Simulation summary

Within r2SCAN+rVV10, polar orthorhombic (Pca2_1) Hf0.5Zr0.5O2, Al on 3.12% of cation sites, Gd on 3.12% of cation sites, compensating O vacancies on 1.56% of O sites (stress-free, one quasi-random Hf15Zr15AlGdO63 cell) (remark: not checked against measurements) is found to have a bulk modulus (Voigt–Reuss–Hill average) of 207 GPa and a G_H of 103 GPa.

polar orthorhombic Hf0.5Zr0.5O2 (space group Pca2_1) with 3.12% of the cations replaced by La and 1.56% of the anions replaced by H (stress-free, one quasi-random Zr16Hf15LaO63H cell) was studied in GGA-PBEsol (remark: not checked against measurements), where its bulk modulus (Voigt–Reuss–Hill average) equals 208 GPa and its G_H equals 104 GPa.

Within GGA-PBEsol, polar o-HfO2 co-doped on the cation sublattice with Mg (6.25%) and Nb (12.5%) (stress-free, one quasi-random Hf26Nb4Mg2O64 cell) (remark: not checked against measurements) is found to have a bulk modulus (Voigt–Reuss–Hill average) of 200 GPa and a G_H of 104 GPa.

polar orthorhombic (Pca21) HfO2 with Se on 6.25% of the anion sites (stress-free, Hf32O60Se4 cell) was studied in GGA-PBEsol (remark: not checked against measurements), where its bulk modulus (Voigt–Reuss–Hill average) equals 197 GPa and its G_H equals 82 GPa.

Within r2SCAN+rVV10, vacancy-compensated P21/c HfO2 with 12.5 cation% La and 3.12% of the O sites empty (dopants filling adjacent cation layers in sequence, layer normal along c of the polar phase) (stress-free, Hf28La4O62 cell) (remark: not checked against measurements) is found to have a bulk modulus (Voigt–Reuss–Hill average) of 166 GPa and a G_H of 85 GPa.

polar orthorhombic ZrO2 (space group Pca2_1) with 6.25% of the cations replaced by Y and 3.12% of the anions replaced by Cl (stress-free, one quasi-random Zr30Y2O62Cl2 cell) was studied in HSE (remark: not checked against measurements), where its bulk modulus (Voigt–Reuss–Hill average) equals 182 GPa and its G_H equals 98 GPa.

Within r2SCAN+rVV10, polar orthorhombic (Pca21) HfO2 with La on 3.12% of the cation sites and H on 1.56% of the anion sites (stress-free, one quasi-random Hf31LaO63H cell) (remark: not checked against measurements) is found to have a bulk modulus (Voigt–Reuss–Hill average) of 221 GPa and a G_H of 116 GPa.